At the r²SCAN level, a Ga atom (neighbours O at 1.87, 1.91 and 1.92 Å; nearest metal Zn at 2.99 Å; 1.64 Å from the defect) with the most spin in its sphere at an O vacancy (charge +1; the missing O was bonded to 2 Ga and 1 Zn; nearest metals Ga at 1.6 Å, Zn at 2.6 Å, Ga at 2.7 Å, Ga at 2.9 Å and Ga at 3.1 Å) in amorphous mixed oxide of indium, gallium and zinc in the atomic proportions 1:2:1 (remark: a learned potential made the glass; this form is never the stable one in HSE06) shows a s-orbital spin population in the atom's PAW sphere of 0.159 electrons, a p-projected spin density integrated over the atomic PAW sphere of 0.117 electrons and a d-orbital spin population in the atom's PAW sphere of 0.006 electrons. At the r²SCAN level, a Zn atom (neighbours O at 1.87, 1.92, 2.16 and 2.20 Å; nearest metal Zn at 2.84 Å; 4.93 Å from the defect) at an O vacancy (charge +1; the missing O was bonded to 4 Zn; nearest metals Zn at 1.6 Å, Zn at 2.1 Å, Zn at 2.7 Å, Zn at 2.7 Å and Ga at 3.2 Å) in amorphous GaZnO_x (Ga/Zn = 1/5) (remark: a learned potential made the glass; this form is never the stable one in HSE06) shows a s-orbital spin population in the atom's PAW sphere of 0.002 electrons, a p-projected spin density integrated over the atomic PAW sphere of 0.002 electrons and a d-orbital spin population in the atom's PAW sphere of 0.002 electrons. According to HSE06 on r2SCAN geometries, a Ga atom (neighbours O at 1.84, 1.94, 1.95 and 1.97 Å; nearest metal Ga at 2.68 Å; 1.86 Å from the defect) at an O vacancy (charge +1; the missing O was bonded to 3 Ga; nearest metals Ga at 1.6 Å, Ga at 1.9 Å, Ga at 2.2 Å, In at 3.2 Å and Ga at 3.7 Å) in amorphous InGaO_x (In/Ga = 1/2) (remark: a learned potential made the glass; this form is never the stable one in HSE06) has a s-orbital spin population in the atom's PAW sphere of 0.038 electrons, a p-projected spin density integrated over the atomic PAW sphere of 0.050 electrons and a d-orbital spin population in the atom's PAW sphere of 0.017 electrons. According to LAK on r2SCAN geometries, an O atom (neighbours Zn at 1.95 Å (which has 4 O), Zn at 1.96 Å (4 O), In at 2.07 Å (4 O); 2.32 Å from the defect) at an O vacancy (charge +1; the missing O was bonded to 1 In, 1 Ga and 2 Zn; nearest metals Ga at 1.8 Å, Zn at 1.9 Å, In at 2.5 Å, Zn at 2.8 Å and Ga at 3.6 Å) in amorphous InGaZnO₄ cooled from the melt at 3 K/ps (remark: a learned potential made the glass; it may ionize in a larger cell; this form is never the stable one in HSE06) has a s-orbital spin population in the atom's PAW sphere of 0.009 electrons and a p-projected spin density integrated over the atomic PAW sphere of 0.067 electrons.